Simulation summary

Task: estimate the HSE06 hybrid DFT result for a (001)-oriented film of BaIrAs2 (about 11 Å thick (on the ordered crystal's own axes), with Ru for the outermost Ir).
Answer: calculated Eg 0.00 eV

Q: What does GGA-PBEsol give for the NiCu4 (101) surface (I4/mmm, No. 139) (7.4 Å film)?
A: The calculated Eg is 0.00 eV.
Experimentally, bulk Cu0.8Ni0.2 (alloy) has a band gap of 0 eV (metallic, no gap).

Task: estimate the HSE03 result for the HfSn2SiO8 (001) surface (Immm, No. 71) (10.0 Å film).
Answer: calculated Eg 2.93 eV

Q: What does PBEsol+DMFT give for BaNiGe3 (Fmm2)?
A: The calculated Eg is 0.00 eV.

Task: estimate the r2SCAN meta-GGA result for Cs2CaZn2S4 (C2/m, No. 12).
Answer: calculated Eg 3.09 eV

Q: What does HSEsol give for Fe4Pd4Ni (I4/mmm, No. 139)?
A: The calculated Eg is 0.00 eV.

Q: What does HSE06 hybrid DFT give for the Co2NiGa3 (110) surface (P4/mmm, No. 123) (5.9 Å film)?
A: The calculated Eg is 0.00 eV.

Q: What does HISS give for the (11-20) surface of RhAl3 (P63/mmc) (4.3 Å film)?
A: The calculated Eg is 0.00 eV.

Q: What does rVV10 give for a nanosheet of CdBr2 (R-3m, No. 166) (2 layers)?
A: The calculated Eg is 2.71 eV.

Task: estimate the mBEEF result for La2AlGaO6 (P2_1/c, No. 14).
Answer: calculated Eg 4.61 eV

Task: estimate the HSE12s result for a nanosheet of HfSSe (C2/c, No. 15) (1 layer).
Answer: calculated Eg 1.62 eV

Q: What does mTASK give for a nanosheet of Mg2Al2Se5 (P-3m1, No. 164) (1 layer)?
A: The calculated Eg is 3.31 eV.

Task: estimate the HSE06+D3(BJ) result for a nanosheet of W4MoS6Te4 (Cm, No. 8) (1 layer).
Answer: calculated Eg 1.84 eV

Task: estimate the HISS result for the AgOF (010) surface (C2/m, No. 12) (9.6 Å film) (remark: doubtful: the cells may be in different spin or electronic states, so their differences needn't come from the stated change).
Answer: calculated Eg 1.35 eV

Task: estimate the HSE06+D3(BJ) result for a sheet of MgV2Cl6 (C2/m) (2 layers) (remark: not the ground state).
Answer: calculated Eg 4.15 eV

Task: estimate the GGA-PBEsol result for the MgCdZnSe3 (11-20) surface (P3m1, No. 156) (8.3 Å film).
Answer: calculated Eg 1.89 eV

Q: What does DFT-LDA give for the AuCuF6 (010) surface (P2_1/c, No. 14) (13.8 Å film)?
A: The calculated Eg is 0.00 eV.

Q: What does r2SCAN+rVV10 give for Ti2CoNi3Al10 (Amm2, No. 38)?
A: The calculated Eg is 0.00 eV.

Task: estimate the HSE06 hybrid DFT result for Cs2Pt3S4 (Fmmm).
Answer: calculated Eg 2.68 eV

Task: estimate the r2SCAN meta-GGA result for Sc3GeN (P4/mbm, No. 127).
Answer: calculated Eg 0.00 eV

Q: What does HSE06 hybrid DFT give for MoSnS4 (Pmmn, No. 59)?
A: The calculated Eg is 0.00 eV.

Q: What does OFR2 give for the Ta2SnO6 (110) surface (C2/m, No. 12) (14.1 Å film) (remark: doubtful: the cells may differ in a second way, such as a distortion that only some of them made, so their differences needn't come from the stated change)?
A: The calculated Eg is 2.70 eV.

Task: estimate the DFT-LDA result for a (10-10)-oriented film of SrPt2CuSi2 (about 11 Å thick (on the ordered crystal's own axes)).
Answer: calculated Eg 0.00 eV

Q: What does HSE06 hybrid DFT give for the (001) surface of LiYF4 (I41/a) (10.7 Å film)?
A: The calculated Eg is 9.00 eV.
In experiments on bulk LiYF4 (scheelite, I41/a), the band gap is 10.3 eV (single crystal).

Q: What does r2SCAN+SOC give for the Rh4Cu (110) surface (I4/m, No. 87) (4.2 Å film)?
A: The calculated Eg is 0.00 eV.

Q: What does r2SCAN+rVV10+SOC give for TaRuAu (I4mm, No. 107)?
A: The calculated Eg is 0.00 eV.

Q: What does r2SCAN meta-GGA give for the LaFeIrSi2 (100) surface (I-4m2, No. 119) (8.1 Å film)?
A: The calculated Eg is 0.00 eV.

Task: estimate the r2SCAN+D3(BJ)-ATM result for the MgPt2Zn2Ga2 (11-20) surface (R-3m, No. 166) (10.8 Å film).
Answer: calculated Eg 0.00 eV

Q: What does r2SCAN+SOC give for the Zr6ZnSb2 (10-10) surface (P-62m, No. 189) (6.6 Å film)?
A: The calculated Eg is 0.00 eV.

Task: estimate the r2SCAN meta-GGA result for the Sr2AlO4 (001) surface (I4/mmm, No. 139) (18.7 Å film).
Answer: calculated Eg 0.00 eV

Q: What does r2SCAN meta-GGA give for the ScTiGe4 (010) surface (Amm2, No. 38) (9.3 Å film)?
A: The calculated Eg is 0.00 eV.

Task: estimate the HSE06 hybrid DFT result for the Mg3Y2Co2 (100) surface (Cmmm, No. 65) (5.6 Å film).
Answer: calculated Eg 0.00 eV